When Cu2W4O13 in P1 (element: Cu, temperature: 600, vacancies: 0) is calculated with PET-MAD corrected by r2SCAN, by classical dynamics, the activation energy for Cu diffusion in the perfect crystal from MD with a DFT-corrected potential is 0.43 eV. We ran PET-MAD corrected by r2SCAN, by classical dynamics on Cu29Se16 in P-1 (remark: from a line fitted to a curved Arrhenius plot) and found that its activation energy for Cu diffusion in the perfect crystal from MD with a DFT-corrected potential is 0.34 eV.